Task: estimate the HSE06 on r2SCAN+rVV10 geometries result for the antipolar Pbca phase of HfO2 with Dy substituted on 12.5% of the cation sites and 3.12% of the O sites vacant for charge compensation (zero pressure, one Hf28Dy4O62 SQS) (remark: not checked against measurements; 4f levels left out).
Answer: computed Eg (counting any defect levels) 5.44 eV

Task: estimate the r2SCAN+rVV10 result for a bilayer of MoSSe (Se-Mo-S from the bottom) on MoSSe (S-Mo-Se from the bottom) in AbA BaB stacking (stacking order: bottom → top, anions: uppercase) (remark: not checked against measurements).
Answer: computed Eg 1.42 eV

Task: estimate the HSE06 result for w-ZnO with Li at 8.33% of the metal sites and charge-balancing vacancies at 4.17% of the O sites (zero pressure, one Zn44Li4O46 SQS) (remark: this method missed its lab check).
Answer: computed Eg (counting any defect levels) 2.50 eV

Task: estimate the HSE06 result for tetragonal (P42/nmc) HfO2 with Al on 12.5% of the cation sites and compensating vacancies on 3.12% of the O sites, with the dopants clustered on neighbouring sites (Hf28Al4O62 supercell, cell shape and volume relaxed to zero stress) (remark: not checked against measurements; the tetragonal cell is distorted, and is tetragonal only on average).
Answer: computed Eg (counting any defect levels) 6.11 eV